Simulation summary

Within r2SCAN, YMgPt (P-62m) is found to have a shear modulus of 26.3 GPa, a modulus of elasticity of 71.9 GPa, a negative ratio of transverse to axial strain of 0.37, a mass per unit volume of 8.04 g/cm^3, a bulk modulus of elasticity of 91.2 GPa and an elastic anisotropy index Aᵁ of 0.08. MgPb2TeO6 (R-3) was studied in r2SCAN, where its principal EFG component V_zz at the Pb site equals 5.02 ×10²¹ V/m², its EFG asymmetry (Pb) equals 0.00, its principal EFG component V_zz at the Mg site equals 0.106 ×10²¹ V/m², its EFG asymmetry (Mg) equals 0.00, its magnitude of the Mg quadrupole coupling constant equals 0.508 MHz and its highest Mg NQR frequency equals 0.152 MHz. Hf3Zr2Ge4 (P21/c) was studied in r2SCAN, where its worst-axis resistivity scaling figure of merit ρ_0 × λ equals 30.5 ×10⁻¹⁶ Ω m². CeCr(PO4)2 (P-3) was studied in r2SCAN+U, where its magnetic moment on the cerium atom equals -0.96 μB and its magnetic moment on the chromium atom equals 2.43 μB. Within r2SCAN+rVV10, Sr2H2IBr (P4mm) is found to have a hole effective mass m_h* in the (001) plane of 1.5 m₀ and a c-axis hole mass m_h,c of 0.40 m₀. Within r2SCAN shifted to the HSE06 gap, Ca2Ga2SiO8H2 (I-42m) is found to have a long-wavelength refractive index of 1.66, a clamped-ion dielectric permittivity ε(∞) of 2.75, a refractive index at 589 nm of 1.67, a birefringence in the long-wavelength limit of 0.001, a birefringence at 589 nm of 0.001 and a V_d of 57. The Mössbauer hyperfine parameters of 237Np in Np2In5Cl12 (C2/m) was studied in r2SCAN, where its chemical isomer shift of neptunium with respect to NpAl2 equals 32 mm/s. Rb2SiTe3 (P-1) was studied in r2SCAN+rVV10, where its computed lowest direct energy gap with spin–orbit effects equals 1.41 eV. NiCr (P4/mmm) was studied in r2SCAN, where its Cr 3d contribution to N(E_F) in states per eV per Cr atom equals 0.73 and its Ni 3d contribution to N(E_F) in states per eV per Ni atom equals 0.69. AlGa2V (I-4m2) was studied in r2SCAN, where its CIE L* equals 79, its CIELAB a* equals -3, its CIELAB yellow-blue coordinate b* equals 1 and its C* value in CIELAB color space equals 3. In2Ir4BaGe4 (I-42m) was studied in r2SCAN, where its mean Bader charge on barium atoms equals 1.25 e, its mean Bader charge on iridium atoms equals -0.97 e, its mean Bader charge on indium atoms equals 0.67 e and its mean Bader charge on germanium atoms equals 0.32 e. Within r2SCAN+U, Ba2NiPtO6 (P-3m1) is found to have a volume per atom of 14.3 Å^3/atom. Within r2SCAN, Ag2PtMg4 (R-3m) is found to have a real part ε_1 of the complex permittivity for 633 nm light of -16 and an imaginary relative permittivity (2nk) at 633 nm of 17. Within r2SCAN, ThSi2-type YSi2 (I41/amd) is found to have a principal EFG component V_zz at the Y site of 2.55 ×10²¹ V/m², an EFG asymmetry (Y) of 0.00, a principal EFG component V_zz at the Si site of -2.28 ×10²¹ V/m² and an EFG asymmetry (Si) of 0.29. Zn2Mg3Sr (P6/mmm) was studied in r2SCAN (remark: metallic, and in good metals electrons carry most of the heat), where its bulk-to-shear modulus ratio equals 1.69, its longitudinal wave velocity equals 4.58 km/s, its transverse wave speed c_T equals 2.64 km/s, its v_m equals 2.93 km/s, its θ_D equals 304 K and its glass limit of κ_lat equals 0.67 W/mK. Cr2AlNa3Se6 (C2/m) was studied in r2SCAN, where its NN Al–Se separation equals 2.57 angstrom, its NN Cr–Se separation equals 2.57 angstrom and its NN Na–Se separation equals 2.96 angstrom. Zr2HfC3 (C2/m) was studied in r2SCAN (remark: metallic, and in good metals electrons carry most of the heat), where its bulk-to-shear modulus ratio equals 1.32, its longitudinal wave velocity equals 7.45 km/s, its transverse wave speed c_T equals 4.58 km/s, its v_m equals 5.05 km/s, its θ_D equals 641 K and its glass limit of κ_lat equals 1.7 W/mK. Within r2SCAN, Ba9Nb2N12 (P-1) is found to have a Bader volume averaged over Ba sites of 26.5 Å3, a Bader volume averaged over Nb sites of 12.5 Å3 and a Bader volume averaged over N sites of 18.4 Å3. CuRh2V (Pmmn) was studied in r2SCAN, where its principal EFG component V_zz at the Cu site equals 0.48 ×10²¹ V/m², its EFG asymmetry (Cu) equals 0.65, its magnitude of the Cu quadrupole coupling constant equals 2.53 MHz and its highest Cu NQR frequency equals 1.35 MHz. Within r2SCAN, GaLaGe2 (P-3m1) is found to have an unscreened plasma frequency of 3.70 eV, a root mean square (RMS) electron velocity on the Fermi surface of 4.59 ×10⁵ m/s, an interconnect figure of merit ρλ of 19.8 ×10⁻¹⁶ Ω m², a ħω_p,min of 1.92 eV, a Drude plasma energy (maximum over directions) of 4.32 eV and an electrical resistivity times electron mean free path (ρ·λ) for transport along the best axis of 15.0 ×10⁻¹⁶ Ω m². Within r2SCAN, CrIn2ScS6 (R3) is found to have a m_e* of 1.50 m₀. Within r2SCAN, Cr4Ti2Si5 (Ibam) is found to have a NN Cr–Si separation of 2.35 angstrom, a NN Si–Si separation of 2.35 angstrom, a NN Cr–Cr separation of 2.39 angstrom and a NN Ti–Si separation of 2.56 angstrom. TaSrCsS4 (P21/m) was studied in r2SCAN+rVV10 shifted to the HSE06 gap, where its refractive index approximately perpendicular to (001) at a wavelength of 589 nm equals 2.18, its refractive index for 589 nm light polarised parallel to the b-axis equals 2.21 and its refractive index at 589 nm for light polarized at 3° to a equals 2.24. CrMo2V (Fm-3m) was studied in r2SCAN, where its wavelength of the reflectance dip equals 420 nm and its reflectance at the dip equals 57 %.